Calculated properties

crystal, case, functional, remark, electron-impact TICS at 70 eV [Å²], electron-impact TICS at 100 eV [Å²], electron-impact TICS at 200 eV [Å²], electron-impact TICS at 500 eV [Å²], electron-impact TICS at 1000 eV [Å²]
gaseous Mo(NtBu)2Cl, name: bis(tert-butylimido)chloromolybdenum, binary-encounter-Bethe (BEB) theory on G0W0 levels//ωB97X-D3(BJ), not checked against measurements, 36.5, 35.4, 27.9, 16.3, 9.83